crystal  case  theory  total intrinsic atomic orbital charge on the outer waters [e]
[MoF3(H2O)3]⁰(aq)  octahedral structure, 2S + 1 = 4  ωB97M-V/SMD//B3LYP-D4 with 12 explicit outer waters  0.22
Cu(SO4)2(H2O)4²⁻ (aq)  octahedral, doublet, ligand bound by 2 sulfuryl O; ligand, in any protonation state: sulfate  ωB97M-V/SMD//B3LYP-D4 with 12 explicit outer waters  -0.22
aqueous [Fe(C2H3O2)(OH)(H2O)4]⁺  octahedral, sextet, ligand bound by 1 carboxyl O; ligand, in any protonation state: acetate  ωB97M-V/SMD//B3LYP-D4 with 12 explicit outer waters  0.40
[Ga(C2H8N2)(H2O)4]³⁺(aq)  octahedral, singlet, ligand bound by 2 amine N; ligand, in any protonation state: ethylenediamine  ωB97M-V/SMD//B3LYP-D4 with 12 explicit outer waters  0.77